First-principles data

[DFT-PBE] ordered Zr0.5Ti0.5N (space group R-3m), neutral nitrogen monovacancy, 28-atom supercell: mean outward displacement of first-shell atoms from the defect site = 0.087 Å, greatest distance moved by any host atom = 0.123 Å
[DFT-PBEsol] Sr2H2ClBr (space group P4mm), neutral H vacancy, 24-atom cell: mean outward displacement of first-shell atoms from the defect site = 0.031 Å, greatest distance moved by any host atom = 0.033 Å
[DFT-PBEsol] 15R-SiC (space group R3m), neutral C vacancy (site 2 of 5), 40-atom cell: mean outward displacement of first-shell atoms from the defect site = 0.033 Å, greatest distance moved by any host atom = 0.061 Å
[rVV10] ordered W0.75Mo0.25Se1.75Te0.25 (space group Cm), neutral selenium monovacancy (site 5 of 7), 24-atom supercell: mean outward displacement of first-shell atoms from the defect site = -0.087 Å, greatest distance moved by any host atom = 0.128 Å
[DFT-PBE] SnGe2Te3 (space group Cm), neutral germanium monovacancy (site 2 of 2), 24-atom supercell: mean outward displacement of first-shell atoms from the defect site = 0.076 Å, greatest distance moved by any host atom = 0.287 Å
[DFT-PBEsol] Ti2Na2Sb2O (space group I4/mmm), neutral sodium monovacancy, 35-atom supercell: mean outward displacement of first-shell atoms from the defect site = -0.032 Å, greatest distance moved by any host atom = 0.114 Å
[DFT-PBEsol] ordered CdSe0.5S0.5 (space group P-4m2), neutral sulfur-on-selenium antisite, 32-atom supercell: mean outward displacement of first-shell atoms from the defect site = -0.086 Å, greatest distance moved by any host atom = 0.086 Å
[DFT-PBE] Li2CdZnP2 (space group R3m), neutral Zn vacancy, 24-atom cell: mean outward displacement of first-shell atoms from the defect site = 0.092 Å, greatest distance moved by any host atom = 0.247 Å
[DFT (LDA)] Ga6AsSb5 (space group P3m1), neutral arsenic-on-gallium antisite (site 1 of 6), 36-atom supercell: mean outward displacement of first-shell atoms from the defect site = 0.122 Å, greatest distance moved by any host atom = 0.182 Å
[rev-vdW-DF2] ordered MoS1.25Se0.75 (space group P3m1), neutral sulfur monovacancy (site 5 of 5), 36-atom supercell: mean outward displacement of first-shell atoms from the defect site = 0.004 Å, greatest distance moved by any host atom = 0.086 Å
[PBE+D3(BJ)] ordered AlTe0.5Se0.5 (space group R3m), neutral aluminum monovacancy (next to 1 Al and 3 Te), 52-atom supercell: mean outward displacement of first-shell atoms from the defect site = -0.694 Å, greatest distance moved by any host atom = 1.168 Å
[PBE+D3(BJ)] trigonal Te (space group P3121), neutral Te vacancy, 27-atom cell: mean outward displacement of first-shell atoms from the defect site = -0.219 Å, greatest distance moved by any host atom = 0.229 Å